Calculations on the gas-phase reaction ZnMeEt → ZnHMe + C2H4 with transition-state theory on ωB97M-V//PBE0-D3(BJ) (remark: not checked against measurements) yield a log10 of the high-pressure rate constant in s⁻¹ (200 °C) of -8.6, a log10 of the high-pressure rate constant in s⁻¹ (300 °C) of -4.8 and a log10 of the high-pressure rate constant in s⁻¹ (400 °C) of -2.1.

With transition-state theory on ωB97M(2)//PBE0-D3(BJ), we obtain for the gas-phase reaction AlH2(nPr) → AlH3 + propene (remark: not checked against measurements; the saddle lies below the separated products) a log10 of the high-pressure rate constant in s⁻¹ (200 °C) of -0.1, a log10 of the high-pressure rate constant in s⁻¹ (300 °C) of 2.2 and a log10 of the high-pressure rate constant in s⁻¹ (400 °C) of 3.8.

Calculations on the gas-phase reaction Sc(tBu)3 → ScH(tBu)2 + Me2C=CH2 with transition-state theory on CCSD(T)//PBE0-D3(BJ) (remark: not checked against measurements; the saddle lies below the separated products) yield a log10 of the high-pressure rate constant in s⁻¹ (200 °C) of 5.4, a log10 of the high-pressure rate constant in s⁻¹ (300 °C) of 6.8 and a log10 of the high-pressure rate constant in s⁻¹ (400 °C) of 7.8.

Calculations on the gas-phase reaction AlMe2(NMe2) → AlHMe2 + MeN=CH2 with transition-state theory on ωB97M-V//PBE0-D3(BJ) (remark: not checked against measurements; the saddle lies below the separated products) yield a log10 of the high-pressure rate constant in s⁻¹ (200 °C) of -5.1, a log10 of the high-pressure rate constant in s⁻¹ (300 °C) of -1.9 and a log10 of the high-pressure rate constant in s⁻¹ (400 °C) of 0.4.

With transition-state theory on PBE0-D3(BJ), we obtain for the gas-phase reaction GeCl3(StBu) → GeCl3(SH) + Me2C=CH2 (remark: not checked against measurements) a log10 of the high-pressure rate constant in s⁻¹ (200 °C) of -4.8, a log10 of the high-pressure rate constant in s⁻¹ (300 °C) of -1.5 and a log10 of the high-pressure rate constant in s⁻¹ (400 °C) of 0.9.

With transition-state theory on CCSD(T)//PBE0-D3(BJ), we obtain for the gas-phase reaction GeCl3(NiPr2) → GeHCl3 + iPrN=CMe2 (remark: not checked against measurements) a log10 of the high-pressure rate constant in s⁻¹ (200 °C) of -17.0, a log10 of the high-pressure rate constant in s⁻¹ (300 °C) of -11.7 and a log10 of the high-pressure rate constant in s⁻¹ (400 °C) of -8.0.

Calculations on the gas-phase reaction InH2(OiPr) → InH3 + Me2CO with transition-state theory on r2SCAN-D4//PBE0-D3(BJ) (remark: not checked against measurements; the saddle lies below the separated products) yield a log10 of the high-pressure rate constant in s⁻¹ (200 °C) of 3.5, a log10 of the high-pressure rate constant in s⁻¹ (300 °C) of 5.1 and a log10 of the high-pressure rate constant in s⁻¹ (400 °C) of 6.3.

With transition-state theory on r2SCAN-D4//PBE0-D3(BJ), we obtain for the gas-phase reaction SiH3(OMe) → SiH2 + MeOH (remark: not checked against measurements; the saddle lies below the separated products) a log10 of the high-pressure rate constant in s⁻¹ (200 °C) of -20.0, a log10 of the high-pressure rate constant in s⁻¹ (300 °C) of -14.1 and a log10 of the high-pressure rate constant in s⁻¹ (400 °C) of -9.9.

With transition-state theory on CCSD(T)//PBE0-D3(BJ), we obtain for the gas-phase reaction InMe2(tBu) → InHMe2 + Me2C=CH2 (remark: not checked against measurements) a log10 of the high-pressure rate constant in s⁻¹ (200 °C) of -5.6, a log10 of the high-pressure rate constant in s⁻¹ (300 °C) of -2.5 and a log10 of the high-pressure rate constant in s⁻¹ (400 °C) of -0.3.

Calculations on the gas-phase reaction InCl2(NEt2) → InHCl2 + EtN=CHMe with transition-state theory on CCSD(T)//PBE0-D3(BJ) (remark: not checked against measurements) yield a log10 of the high-pressure rate constant in s⁻¹ (200 °C) of -3.6, a log10 of the high-pressure rate constant in s⁻¹ (300 °C) of -0.7 and a log10 of the high-pressure rate constant in s⁻¹ (400 °C) of 1.4.

With transition-state theory on r2SCAN-D4//PBE0-D3(BJ), we obtain for the gas-phase reaction In(OtBu) → In(OH) + Me2C=CH2 (remark: not checked against measurements) a log10 of the high-pressure rate constant in s⁻¹ (200 °C) of -13.0, a log10 of the high-pressure rate constant in s⁻¹ (300 °C) of -8.3 and a log10 of the high-pressure rate constant in s⁻¹ (400 °C) of -5.0.

With transition-state theory on ωB97M(2)//PBE0-D3(BJ), we obtain for the gas-phase reaction TiEt(NMe2)3 → TiH(NMe2)3 + C2H4 (remark: not checked against measurements) a log10 of the high-pressure rate constant in s⁻¹ (200 °C) of -4.9, a log10 of the high-pressure rate constant in s⁻¹ (300 °C) of -1.8 and a log10 of the high-pressure rate constant in s⁻¹ (400 °C) of 0.4.

Calculations on the gas-phase reaction TaCl4(NHiPr) → TaCl4(NH2) + propene with transition-state theory on ωB97M-V//PBE0-D3(BJ) (remark: not checked against measurements) yield a log10 of the high-pressure rate constant in s⁻¹ (200 °C) of -11.3, a log10 of the high-pressure rate constant in s⁻¹ (300 °C) of -6.8 and a log10 of the high-pressure rate constant in s⁻¹ (400 °C) of -3.6.

Calculations on the gas-phase reaction Zr(vinyl)4 → ZrH(vinyl)3 + C2H2 with transition-state theory on PBE0-D3(BJ)//ωB97M-V (remark: not checked against measurements; the saddle lies below the separated products) yield a log10 of the high-pressure rate constant in s⁻¹ (200 °C) of -5.8, a log10 of the high-pressure rate constant in s⁻¹ (300 °C) of -2.5 and a log10 of the high-pressure rate constant in s⁻¹ (400 °C) of -0.2.

With transition-state theory on ωB97M-V//PBE0-D3(BJ), we obtain for the gas-phase reaction La(NEt2)3 → LaH(NEt2)2 + EtN=CHMe (remark: not checked against measurements; the saddle lies below the separated products) a log10 of the high-pressure rate constant in s⁻¹ (200 °C) of 1.2, a log10 of the high-pressure rate constant in s⁻¹ (300 °C) of 4.6 and a log10 of the high-pressure rate constant in s⁻¹ (400 °C) of 6.5.

Calculations on the gas-phase reaction BH2Me → BH + CH4 with transition-state theory on ωB97M-V//PBE0-D3(BJ) (remark: not checked against measurements) yield a log10 of the high-pressure rate constant in s⁻¹ (200 °C) of -30.7, a log10 of the high-pressure rate constant in s⁻¹ (300 °C) of -23.0 and a log10 of the high-pressure rate constant in s⁻¹ (400 °C) of -17.5.

Calculations on the gas-phase reaction RuHI2 → RuI + HI with transition-state theory on r2SCAN-D4//PBE0-D3(BJ) (remark: not checked against measurements; the saddle lies below the separated products; spin-orbit coupling is treated only roughly) yield a log10 of the high-pressure rate constant in s⁻¹ (200 °C) of -11.2, a log10 of the high-pressure rate constant in s⁻¹ (300 °C) of -6.4 and a log10 of the high-pressure rate constant in s⁻¹ (400 °C) of -3.0.

With transition-state theory on CCSD(T)//PBE0-D3(BJ), we obtain for the gas-phase reaction BiH2(iPr) → BiH + C3H8 (remark: not checked against measurements; the products need a change of spin) a log10 of the high-pressure rate constant in s⁻¹ (200 °C) of -2.7, a log10 of the high-pressure rate constant in s⁻¹ (300 °C) of 0.2 and a log10 of the high-pressure rate constant in s⁻¹ (400 °C) of 2.1.

With transition-state theory on PBE0-D3(BJ), we obtain for the gas-phase reaction GeH3(NEt2) → GeH2 + HNEt2 (remark: not checked against measurements) a log10 of the high-pressure rate constant in s⁻¹ (200 °C) of -9.3, a log10 of the high-pressure rate constant in s⁻¹ (300 °C) of -5.3 and a log10 of the high-pressure rate constant in s⁻¹ (400 °C) of -2.5.

Calculations on the gas-phase reaction InH2(vinyl) → InH3 + C2H2 with transition-state theory on r2SCAN-D4//PBE0-D3(BJ) (remark: not checked against measurements) yield a log10 of the high-pressure rate constant in s⁻¹ (200 °C) of -9.1, a log10 of the high-pressure rate constant in s⁻¹ (300 °C) of -5.2 and a log10 of the high-pressure rate constant in s⁻¹ (400 °C) of -2.4.

Calculations on the gas-phase reaction Sn(iPr)4 → SnH(iPr)3 + propene with transition-state theory on ωB97M-V//PBE0-D3(BJ) (remark: not checked against measurements) yield a log10 of the high-pressure rate constant in s⁻¹ (200 °C) of -21.6, a log10 of the high-pressure rate constant in s⁻¹ (300 °C) of -15.5 and a log10 of the high-pressure rate constant in s⁻¹ (400 °C) of -11.1.

With transition-state theory on PBE0-D3(BJ), we obtain for the gas-phase reaction Hf(NEt2)(OMe)3 → Hf(NHEt)(OMe)3 + C2H4 (remark: not checked against measurements) a log10 of the high-pressure rate constant in s⁻¹ (200 °C) of -16.9, a log10 of the high-pressure rate constant in s⁻¹ (300 °C) of -11.6 and a log10 of the high-pressure rate constant in s⁻¹ (400 °C) of -7.9.

With transition-state theory on ωB97M-V//PBE0-D3(BJ), we obtain for the gas-phase reaction Sb(NEt2)3 → Sb(NHEt)(NEt2)2 + C2H4 (remark: not checked against measurements) a log10 of the high-pressure rate constant in s⁻¹ (200 °C) of -15.9, a log10 of the high-pressure rate constant in s⁻¹ (300 °C) of -10.8 and a log10 of the high-pressure rate constant in s⁻¹ (400 °C) of -7.2.

Calculations on the gas-phase reaction Y(vinyl)3 → YH(vinyl)2 + C2H2 with transition-state theory on ωB97M(2)//PBE0-D3(BJ) (remark: not checked against measurements; the saddle lies below the separated products) yield a log10 of the high-pressure rate constant in s⁻¹ (200 °C) of -3.8, a log10 of the high-pressure rate constant in s⁻¹ (300 °C) of -0.5 and a log10 of the high-pressure rate constant in s⁻¹ (400 °C) of 1.6.